a-SiO2 between two Ru(0001) contacts (1.1 extra O/nm²), Ru atom (bonded to 1 Si at 2.50 Å and 11 Ru at 2.61 to 2.76 Å; bonded to the added Si; 2.1 Å into the electrode from the electrode's outer plane) at Si on Ru's site (in the electrode's outer plane) in a stack | PBEsol ΔSCF on r2SCAN geometries (remark: atoms' shifts narrowly missed their lab check; one small model of the interface) | Ru 3d binding energy shift with respect to the same atom without the defect -0.22 eV | initial-state part of the defect-induced Ru 3d BE shift (same atom, with vs. without the defect) -0.25 eV | screening part of the defect-induced Ru 3d core-level shift (same atom, with vs. without the defect) 0.03 eV